Computed values

Task: estimate the r2SCAN+rVV10 result for Bi at the Ti position in a sheet of TiSe2 (Bi doping level: 8.33%).
Answer: work function 5.64 eV

Task: estimate the PBE+rVV10L result for Nb3Mo4(001) surface [C2/m, no. 12] (21.3 Å thick film).
Answer: work function 3.75 eV

Q: What does DFT-PBEsol give for RhCo(11-20) surface [P-6m2, no. 187] (5.2 Å thick film)?
A: The work function is 4.68 eV.

Q: What does DFT-PBEsol give for ordered Ga0.5Al0.5Sb(010) surface [Cm, no. 8] (8.3 Å thick film)?
A: The work function is 4.55 eV.